Computed values

Compound & Symmetry & Theory & Result \\
\hline
rhombohedral NiRuSr$_2$Zn$_6$ & R-3m & r2SCAN & interband ε2 (0.5 eV) 47; interband ε2 (0.75 eV) 48; interband ε2 (1 eV) 24; interband ε2 (1.25 eV) 19; interband ε2 (1.5 eV) 16; interband ε2 (2 eV) 13 \\
tetragonal Ga$_5$HfNi$_2$ & I4/mmm & r2SCAN & interband ε2 (0.5 eV) 37; interband ε2 (0.75 eV) 41; interband ε2 (1 eV) 33; interband ε2 (1.25 eV) 26; interband ε2 (1.5 eV) 31; interband ε2 (2 eV) 26 \\
trigonal Ga$_2$MgPd$_2$Sc & P-3m1 & r2SCAN & interband ε2 (3 eV) 9.3; interband ε2 (5 eV) 5.6 \\
hexagonal BiRhY & P-62m & r2SCAN & interband ε2 (3 eV) 18; interband ε2 (5 eV) 11 \\
hexagonal Al$_3$LaRu & P6$_3$/mmc & r2SCAN & interband ε2 (3 eV) 14; interband ε2 (5 eV) 8.3 \\
monoclinic Ca$_2$GaGe & P2$_1$/m & r2SCAN & interband ε2 (3 eV) 13; interband ε2 (5 eV) 6.4 \\
Bi4InSe7 & P-3m1 & r2SCAN+rVV10 & interband ε2 (3 eV) 29; interband ε2 (5 eV) 4.6 \\
orthorhombic MnTi$_3$ & Immm & r2SCAN & interband ε2 (3 eV) 23; interband ε2 (5 eV) 8.4 \\
orthorhombic GeY$_6$Zn$_5$ & Cmmm & r2SCAN & interband ε2 (3 eV) 13; interband ε2 (5 eV) 5.2 \\
orthorhombic BBi$_2$O$_5$ & Cmc2$_1$ & r2SCAN & interband ε2 (0.5 eV) 3.1; interband ε2 (0.75 eV) 4.9; interband ε2 (1 eV) 5.5; interband ε2 (1.25 eV) 6.4; interband ε2 (1.5 eV) 3.2; interband ε2 (2 eV) 1.4 \\
cubic Co$_4$GaNb & F-43m & r2SCAN & interband ε2 (0.5 eV) 77; interband ε2 (0.75 eV) 79; interband ε2 (1 eV) 74; interband ε2 (1.25 eV) 46; interband ε2 (1.5 eV) 37; interband ε2 (2 eV) 23 \\
tetragonal AsPt$_3$Y & I4mm & r2SCAN & interband ε2 (3 eV) 13; interband ε2 (5 eV) 7.5 \\
monoclinic Mn$_3$NaO$_{12}$V$_4$ & C2/m & r2SCAN+U & interband ε2 (0.5 eV) 15; interband ε2 (0.75 eV) 9.1; interband ε2 (1 eV) 10; interband ε2 (1.25 eV) 9.0; interband ε2 (1.5 eV) 7.2; interband ε2 (2 eV) 3.2 \\
SrCu2Al & P63/mmc & r2SCAN & interband ε2 (3 eV) 3.1; interband ε2 (5 eV) 4.2 \\
cubic NiRhSnZn & F-43m & r2SCAN & interband ε2 (3 eV) 9.6; interband ε2 (5 eV) 9.6 \\
Sc2ZnB2 & Cmmm & r2SCAN & interband ε2 (3 eV) 12; interband ε2 (5 eV) 8.3 \\
tetragonal AlRh$_3$Sc$_2$ & P4/mmm & r2SCAN & interband ε2 (3 eV) 8.2; interband ε2 (5 eV) 15 \\
monoclinic Au$_3$GeSb & C2/m & r2SCAN & interband ε2 (3 eV) 12; interband ε2 (5 eV) 5.8 \\
tetragonal AuMnTi$_2$ & P4/mmm & r2SCAN & interband ε2 (3 eV) 15; interband ε2 (5 eV) 8.6 \\
Ca2MgNi2 & Immm & r2SCAN & interband ε2 (3 eV) 9.0; interband ε2 (5 eV) 1.9 \\
cubic Mo$_4$ScZr & F-43m & r2SCAN & interband ε2 (0.5 eV) 84; interband ε2 (0.75 eV) 51; interband ε2 (1 eV) 47; interband ε2 (1.25 eV) 43; interband ε2 (1.5 eV) 46; interband ε2 (2 eV) 38 \\
hexagonal Au$_2$MnZr$_6$ & P-62m & r2SCAN & interband ε2 (3 eV) 15; interband ε2 (5 eV) 8.0 \\
tetragonal MgRh$_3$V$_2$ & P4/mmm & r2SCAN & interband ε2 (0.5 eV) 83; interband ε2 (0.75 eV) 51; interband ε2 (1 eV) 47; interband ε2 (1.25 eV) 41; interband ε2 (1.5 eV) 37; interband ε2 (2 eV) 28 \\
monoclinic MgSe$_4$Zr$_2$ & P2/m & r2SCAN & interband ε2 (3 eV) 3.3; interband ε2 (5 eV) 9.0 \\
tetragonal Al$_4$AuGa$_3$Sr$_2$ & P-4m2 & r2SCAN & interband ε2 (0.5 eV) 42; interband ε2 (0.75 eV) 25; interband ε2 (1 eV) 22; interband ε2 (1.25 eV) 22; interband ε2 (1.5 eV) 22; interband ε2 (2 eV) 27 \\
SrAuGa6 & P4/mmm & r2SCAN & interband ε2 (0.5 eV) 47; interband ε2 (0.75 eV) 34; interband ε2 (1 eV) 29; interband ε2 (1.25 eV) 26; interband ε2 (1.5 eV) 21; interband ε2 (2 eV) 18 \\
Ta13W3 & Amm2 & r2SCAN & interband ε2 (0.5 eV) 60; interband ε2 (0.75 eV) 20; interband ε2 (1 eV) 9.7; interband ε2 (1.25 eV) 8.4; interband ε2 (1.5 eV) 8.9; interband ε2 (2 eV) 12 \\
monoclinic Mo$_2$TaTi$_6$ & C2/m & r2SCAN & interband ε2 (0.5 eV) 85; interband ε2 (0.75 eV) 57; interband ε2 (1 eV) 43; interband ε2 (1.25 eV) 34; interband ε2 (1.5 eV) 30; interband ε2 (2 eV) 22 \\
hexagonal CGaTaTi & P-6m2 & r2SCAN & interband ε2 (0.5 eV) 35; interband ε2 (0.75 eV) 37; interband ε2 (1 eV) 32; interband ε2 (1.25 eV) 30; interband ε2 (1.5 eV) 25; interband ε2 (2 eV) 17 \\
tetragonal NbRh$_3$Ti$_2$ & P4/mmm & r2SCAN & interband ε2 (0.5 eV) 80; interband ε2 (0.75 eV) 65; interband ε2 (1 eV) 42; interband ε2 (1.25 eV) 37; interband ε2 (1.5 eV) 29; interband ε2 (2 eV) 25 \\
cubic CuMgNbPt & F-43m & r2SCAN & interband ε2 (3 eV) 9.9; interband ε2 (5 eV) 9.4 \\
tetragonal BaSc$_4$Zn$_5$ & P4/mmm & r2SCAN & interband ε2 (3 eV) 9.6; interband ε2 (5 eV) 6.9 \\